{"compound": "Zr₆FeSe₂", "space_group": "P6̄2m", "method": "DFT-r2SCAN", "plasma energy [eV]": 2.77, "rms electron group velocity at EF [×10⁵ m/s]": 3.35, "ρλ [×10⁻¹⁶ Ω m²]": 22.7, "ωp,min [eV]": 1.55, "largest intraband plasma frequency [eV]": 4.26, "product of bulk resistivity and mean free path (ρ0λ) along the optimal axis [×10⁻¹⁶ Ω m²]": 10.0}
{"compound": "CuAl₂S₄", "space_group": "I4̄2m", "method": "DFT-r2SCAN", "reflectance at a wavelength of 450 nm [%]": 13, "reflectance at a wavelength of 550 nm [%]": 10, "reflectance at a wavelength of 633 nm [%]": 8, "reflectance at a wavelength of 650 nm [%]": 9}
{"compound": "MnCrSnO6", "space_group": "P42nm", "method": "r2SCAN+U", "Mn spin moment magnitude (with SOC) [Bohr magnetons]": 2.61, "Cr spin moment magnitude (with SOC) [Bohr magnetons]": 1.75}
{"compound": "Gd₂LuSbO₇", "space_group": "Imma", "method": "DFT-r2SCAN", "lutetium 4f occupation number per atom": 14, "VBM-referenced center of mass of the occupied Lu 4f partial DOS [eV]": -1.63, "antimony 5s occupation number per atom": 0.7, "VBM-referenced center of mass of the occupied Sb 5s partial DOS [eV]": -8.35, "antimony 5p occupation number per atom": 1.1, "VBM-referenced center of mass of the occupied Sb 5p partial DOS [eV]": -5.08}
{"compound": "Y₃ScZn₄", "space_group": "R3̄m", "method": "DFT-r2SCAN", "formation energy per atom [eV atom⁻¹]": -0.38}
{"compound": "Ba₂CoTiO₆", "space_group": "C2/m", "method": "r2SCAN+U", "mean atomic volume [A^3/atom]": 13.3}
{"compound": "Sc4Ru5Al", "space_group": "P4/mmm", "method": "DFT-r2SCAN", "real part of the dielectric function at 633 nm": 1.1, "Im(ε) at 633 nm": 7.8}
{"compound": "SrCdP₄O₁₂", "space_group": "P2₁/c", "method": "DFT-r2SCAN", "density of states effective mass for electrons [m₀]": 0.56, "effective density of states for electrons at T = 300 K [per cm³]": 1e+19, "gap to the next-higher conduction band [eV]": 0.51, "mh* [m₀]": 48, "valence-band density-of-states effective mass [m₀]": 23, "effective density of states in the valence band at 300 K [per cm³]": 2.7e+21}
{"compound": "Rb₃Pu₂O₇", "space_group": "I4/mmm", "method": "DFT-r2SCAN", "mean atomic volume [A^3/atom]": 17.4}
{"compound": "Rb3ScNp2Te6", "space_group": "C2/m", "method": "r2SCAN+rVV10", "distance between the nearest scandium and tellurium atoms [Å]": 2.99, "distance between the nearest neptunium and tellurium atoms [Å]": 3.16, "distance between the nearest rubidium and tellurium atoms [Å]": 3.58}
{"compound": "Sc6SiTe3S2", "space_group": "C2/m", "method": "DFT-r2SCAN", "distance between the nearest scandium and silicon atoms [Å]": 2.62, "distance between the nearest scandium and sulfur atoms [Å]": 2.65, "distance between the nearest scandium and tellurium atoms [Å]": 2.97}
{"compound": "La₅Ir₂O₁₂", "space_group": "C2/m", "system": "Mössbauer signal from 193Ir nuclei", "method": "DFT-r2SCAN", "isomeric shift of iridium referred to Ir metal [mm/s]": -0.39}
{"compound": "BiCdCl", "space_group": "Cm", "method": "r2SCAN+SOC", "SOC-induced valence-band spin splitting [meV]": 48, "valence-band spin-splitting strength αv [eV Å]": 0.88, "magnitude of the conduction-band spin splitting [meV]": 360}
{"compound": "CaYPd₂P₂", "space_group": "P3̄m1", "method": "DFT-r2SCAN", "yttrium 4d occupation number per atom": 2.0, "mean energy of the filled yttrium 4d states measured from the Fermi level [eV]": -2.95, "palladium 4d occupation number per atom": 9.3, "mean energy of the filled palladium 4d states measured from the Fermi level [eV]": -3.47, "phosphorus 3p occupation number per atom": 4.1, "mean energy of the filled phosphorus 3p states measured from the Fermi level [eV]": -3.23}
{"compound": "La₅Cu₄Zn", "space_group": "P4/mmm", "method": "DFT-r2SCAN", "free-carrier plasma energy without interband screening [eV]": 4.74, "smallest eigenvalue of the unscreened plasma frequency tensor [eV]": 4.32, "first (lowest) plasmon energy [eV]": 11.45, "−ε′/ε″ (633 nm)": 0.13, "solar-weighted absorptance of an optically thick sample [%]": 40, "light transmittance τv of a 10 nm layer [%]": 27}
{"compound": "CaFe₂Ti₂(PO₄)₆", "space_group": "R3", "method": "r2SCAN+U", "effective mass of electrons [m₀]": 7.20}